Simulation summary

formula; system; theory; remark; result
unsupported 8-cation-layer (101) slab cleaved from ferroelectric o-HfO2 (Pca21); c as polar axis, positive polar surface functionalized with NH2⁻ and negative one with H⁺, areal density 1 per 36 Å² each; r2SCAN+rVV10; not checked against measurements; "(d_1,2 − d_bulk)/d_bulk for cation planes numbered from the +P face -9.3 %; (d_2,3 − d_bulk)/d_bulk for cation planes numbered from the +P face 2.2 %; (d_3,4 − d_bulk)/d_bulk for cation planes numbered from the +P face 0.2 %; (d_4,5 − d_bulk)/d_bulk for cation planes numbered from the +P face 0.3 %; (d_5,6 − d_bulk)/d_bulk for cation planes numbered from the +P face -1.7 %; (d_6,7 − d_bulk)/d_bulk for cation planes numbered from the +P face 5.5 %"
free-standing (201) slab of antipolar orthorhombic (Pbca) ZrO2 with 3 cation layers; bare slab, Miller indices for a 10.1 × 5.3 × 5.1 Å cell; r2SCAN+rVV10; "this method missed its lab check; the film left that phase as it relaxed, and what it became depends on the search"; expansion (+) or contraction (−) of the 1–2 cation layer spacing relative to bulk (numbering starts at the outermost layer, both faces averaged) -8.1 %